Computed values

underdense amorphous InGaZnO₄ of density 5.53 g/cm³, O atom (bonded to 1 In, 1 Ga and 1 Zn; 2.81 Å from the defect) at an O vacancy (charge 0; the missing O was bonded to 1 In and 2 Ga; nearest metals Ga at 1.6 Å, In at 1.7 Å, Ga at 2.5 Å, Zn at 3.0 Å and Ga at 3.5 Å) by LAK on r2SCAN geometries (remark: such values missed their lab check; a learned potential made the glass) -> electric quadrupole coupling constant C_Q of the O-17 nucleus -4.05 MHz